First-principles data

## Sr<sub>2</sub>Zn<sub>3</sub>O<sub>5</sub>(0 1 0) (Immm), 6.3 Å slab
vdW-DF3-opt1 results
ionization energy: 4.61 eV

## BeAg2GeS4 (I-4), Bi_Ge, substituted fraction x = 1/4
DFT-HSE06 results
computed widest gap in the density of states around E<sub>F</sub>: 1.231 eV
computed highest occupied to lowest unoccupied eigenvalue gap: 0.628 eV
net μ<sub>spin</sub> per cell: 1 μ_B
maximum spin magnetic moment on a single atom: 0.141 μ_B

## antiperovskite Ba<sub>3</sub>SnO, Cl<sub>O</sub> center, 1 of 8 replaced
DFT-PBEsol results
remark: doubtful
net μ<sub>spin</sub> per cell: 0.384 μ_B
maximum spin magnetic moment on a single atom: 0.006 μ_B

## Rb3WO3F3 (R3), As substituting for O, 1 in 9
DFT-r2SCAN results
substitutional energy: 5.51 eV